DFT results

reduced-density amorphous InGaZnO$_4$ (ρ = 5.24 g cm⁻³), O atom (bonded to 1 In, 1 Ga and 1 Zn; 3.01 Å from the defect) at interstitial H (charge -1; as H on metal; nearest metals Ga at 1.6 Å, In at 2.7 Å, Ga at 2.7 Å, Ga at 2.9 Å and Zn at 2.9 Å) | DFT (r2SCAN) (remark: not checked against measurements; a learned potential made the glass; usually not the lowest form at this charge; without the cell's charged background, about 0.2 eV higher per unit of positive charge; with the core hole its sign may differ) | initial-state O 1s binding-energy shift (relative to its element's mean in the defect-free film) -0.18 eV | initial-state O 1s binding-energy shift (relative to the same atom without the defect) -0.06 eV